Computed values

2H-MoTe2, Br dopant on a Te site (BrTe) / r2SCAN+rVV10 / net atomic charge of Br from Bader analysis, defect charge state +1: -0.48 e / net atomic charge of Br from Bader analysis, defect charge state 0: -0.52 e
ordered Hf0.5Zr0.5O2 (P21, no. 4), Br dopant on an O site (BrO), ordered alloy structure, 2a position with a local environment of 2 Zr, 1 Hf and 1 O, site–neighbour distances averaging 2.21 Å / r²SCAN / net atomic charge of Br from Bader analysis, defect charge state +1: -0.58 e